First-principles data

With RPBE, we obtain for a single Ru adatom on Ru(0001) with a 3:1 Ru:Mg mixed surface layer (remark: not checked against measurements; the added element's arrangement is assumed) a lowest-barrier direction's hop activation energy of 1.716 eV and a surface exchange barrier of 2.297 eV. With RPBE, we obtain for a single adatom of Cu on the Ta(110) substrate capped with one pseudomorphic W layer (remark: not checked against measurements; the added element's arrangement is assumed) a lowest-barrier direction's hop activation energy of 0.290 eV.